cubic diamond (C), Mg_{C}–C_{i} complex, charge -1, spin 1/2, about Cs symmetry, nucleus: C with 3 C at 1.34 to 1.41 Å, part of the defect and with the most spin
functional: PBEsol on HSE06 geometries
isotropic ¹³C hyperfine coupling a: 51.4 MHz
axial ¹³C hyperfine coupling b (A∥ = a + 2b): 73.2 MHz
net spin on the atom (in its Voronoi cell): 0.603 electrons

4H-SiC, Pt_{Si} center, 4H polytype, charge +1, spin 1/2, on the hexagonal site of Si, about Cs symmetry, nucleus: C with 4 Si at 1.87 to 1.89 Å, 4.77 Å from the atom with the most spin, mean of 2 alike
functional: r2SCAN on HSE06 geometries
remark: in a test radical the isotropic part was over 25% off the all-electron value
isotropic ¹³C hyperfine coupling a: 14.3 MHz
axial ¹³C hyperfine coupling b (A∥ = a + 2b): 2.00 MHz